Simulation summary

NaBa<sub>4</sub>Y<sub>3</sub>H<sub>6</sub>O<sub>6</sub> (P2<sub>1</sub>/c, no. 14) by an estimate of Ce³⁺'s light (r2SCAN+U ΔSCF and a learned potential's force constants, scaled to measurement) → estimated Ce³⁺ 5d–4f photoluminescence (PL) energy 1.01 eV